Calculated properties

* amorphous phase of InGaZnO4 (270 K/ps quench), H atom (neighbours Zn at 1.55 Å (which has 2 O); nearest O at 2.62 and 2.65 Å) at interstitial H (charge -1; as H on metal; nearest metals Zn at 1.6 Å, Ga at 2.4 Å, Ga at 2.6 Å, Zn at 3.3 Å and Zn at 3.4 Å): r2SCAN meta-GGA (remark: such values missed their lab check, which had only other elements; a learned potential made the glass; usually not the lowest form at this charge; includes a lasting rearrangement of the glass) ²H C_Q 0.067 MHz, EFG asymmetry parameter η 0.12
* α-quartz SiO2 in P3_221, zirconium atom occupying a silicon lattice site next to a silicon vacancy, charge -1, spin 1/2, about C1 symmetry, nucleus: Si with 4 O at 1.59 to 1.71 Å, 2.43 Å from the atom with the most spin: PBEsol on HSE06 geometries spin-up minus spin-down electron count in the atom's Voronoi cell 0.006 electrons